Compound & Symmetry & Functional & Result \\
\hline
DyCuPb & P63mc & r²SCAN & ⟨q_Bader⟩(Dy) 1.52 e; ⟨q_Bader⟩(Cu) -0.52 e; ⟨q_Bader⟩(Pb) -1.00 e \\
HgSe (mercury selenide) & Pnma & r2SCAN+rVV10 & ⟨q_Bader⟩(Hg) 0.41 e; ⟨q_Bader⟩(Se) -0.41 e \\
Fe5Co6Ge & Immm & r²SCAN & ⟨q_Bader⟩(Fe) 0.31 e; ⟨q_Bader⟩(Co) -0.23 e; ⟨q_Bader⟩(Ge) -0.20 e \\
Tl2Cr2USe6 & C2/m & r2SCAN+rVV10 & ⟨q_Bader⟩(Tl) 0.59 e; ⟨q_Bader⟩(Cr) 1.24 e; ⟨q_Bader⟩(U) 1.95 e; ⟨q_Bader⟩(Se) -0.94 e \\
Na3BN2 & P2_1/c & r²SCAN & ⟨q_Bader⟩(Na) 0.83 e; ⟨q_Bader⟩(B) 2.05 e; ⟨q_Bader⟩(N) -2.28 e \\
CaCu5-type YCo5 & - & r²SCAN & ⟨q_Bader⟩(Y) 1.67 e; ⟨q_Bader⟩(Co) -0.33 e \\
YMgPd2In4 & Amm2 & r²SCAN & ⟨q_Bader⟩(Y) 1.67 e; ⟨q_Bader⟩(Mg) 1.52 e; ⟨q_Bader⟩(Pd) -1.33 e; ⟨q_Bader⟩(In) -0.13 e \\
Na6RuF12 & P-1 & r²SCAN & ⟨q_Bader⟩(Na) 0.90 e; ⟨q_Bader⟩(Ru) 2.54 e; ⟨q_Bader⟩(F) -0.66 e \\
Hf2Ni3P3 & Pnma & r²SCAN & ⟨q_Bader⟩(Hf) 1.81 e; ⟨q_Bader⟩(Ni) -0.07 e; ⟨q_Bader⟩(P) -1.13 e \\
BiGa2Al(BO3)4 & C2 & r²SCAN & ⟨q_Bader⟩(Bi) 2.08 e; ⟨q_Bader⟩(Ga) 2.09 e; ⟨q_Bader⟩(Al) 2.61 e; ⟨q_Bader⟩(B) 2.43 e; ⟨q_Bader⟩(O) -1.55 e \\
ScBr4 & C2/m & r2SCAN+rVV10 & ⟨q_Bader⟩(Sc) 1.92 e; ⟨q_Bader⟩(Br) -0.48 e \\
TiSnTe2 & R-3m & r2SCAN+rVV10 & ⟨q_Bader⟩(Ti) 1.41 e; ⟨q_Bader⟩(Sn) 0.22 e; ⟨q_Bader⟩(Te) -0.82 e \\
Mg4RuIrSi2 & P-6m2 & r²SCAN & ⟨q_Bader⟩(Mg) 1.54 e; ⟨q_Bader⟩(Ru) -2.86 e; ⟨q_Bader⟩(Ir) -3.43 e; ⟨q_Bader⟩(Si) 0.06 e \\
LuMn6Sn6 & P6/mmm & r²SCAN & ⟨q_Bader⟩(Lu) 1.55 e; ⟨q_Bader⟩(Mn) 0.26 e; ⟨q_Bader⟩(Sn) -0.51 e \\
Ba4AgZn3 & Pmm2 & r²SCAN & ⟨q_Bader⟩(Ba) 1.01 e; ⟨q_Bader⟩(Ag) -1.19 e; ⟨q_Bader⟩(Zn) -0.95 e \\
Ru2PtGa4 & I4/mmm & r²SCAN & ⟨q_Bader⟩(Ru) -0.63 e; ⟨q_Bader⟩(Pt) -1.06 e; ⟨q_Bader⟩(Ga) 0.58 e \\
La2AsSe & R-3m & r2SCAN+rVV10 & ⟨q_Bader⟩(La) 1.62 e; ⟨q_Bader⟩(As) -1.79 e; ⟨q_Bader⟩(Se) -1.44 e \\
HfZnGe2 & P4/nmm & r²SCAN & ⟨q_Bader⟩(Hf) 1.54 e; ⟨q_Bader⟩(Zn) 0.06 e; ⟨q_Bader⟩(Ge) -0.80 e \\
Cr3Pt & Pm-3n & r²SCAN & ⟨q_Bader⟩(Cr) 0.62 e; ⟨q_Bader⟩(Pt) -1.87 e \\
ZrNi6Si4 & P-6m2 & r²SCAN & ⟨q_Bader⟩(Zr) 1.70 e; ⟨q_Bader⟩(Ni) -0.44 e; ⟨q_Bader⟩(Si) 0.24 e \\
Cr2Os3Ir3 & Pm & r²SCAN & ⟨q_Bader⟩(Cr) 1.02 e; ⟨q_Bader⟩(Os) -0.14 e; ⟨q_Bader⟩(Ir) -0.54 e \\
GeO2 (germanium dioxide) & R32 & r²SCAN & ⟨q_Bader⟩(Ge) 2.56 e; ⟨q_Bader⟩(O) -1.28 e \\
MgZrGaAl & Pmmm & r²SCAN & ⟨q_Bader⟩(Mg) 1.51 e; ⟨q_Bader⟩(Zr) 0.76 e; ⟨q_Bader⟩(Ga) -1.47 e; ⟨q_Bader⟩(Al) -0.80 e \\
K2AgBr3 & Pnma & r2SCAN+rVV10 & ⟨q_Bader⟩(K) 0.85 e; ⟨q_Bader⟩(Ag) 0.43 e; ⟨q_Bader⟩(Br) -0.71 e \\